formula & system & method & remark & thermodynamic charge-state transition energy (+2/0) from the valence band top of GaN [eV] \\
\hline
missing O atom near the interface of an Al$_{2}$O$_{3}$ film on GaN(0001) & interface 1 between GaN (Ga face, (0001)) and amorphous Al$_{2}$O$_{3}$, 3.1 Å into the Al$_{2}$O$_{3}$, 3 Al nearest neighbours & HISS & one site in one model; not converged with the cell's size; a lower structure may be missing; the same calculation in HSE06 missed its lab check & 3.18 \\